Computed values

Si: the Si(001) surface with 2 Cl and 2 Ge added, structure 27b65d by DFT-r2SCAN → energy from the start -0.25 eV